At the DFT-r2SCAN level, the (001) surface plane of Al12Ti (Im-3) (7.6 Å film) shows a surface energy of 1.03 J/m2.

At the PET-OMAD-S (machine-learned potential) level, the (100) surface plane of BiBrCa4Te2 (I4/mmm) (12.5 Å film) shows a surface energy of 0.31 J/m2.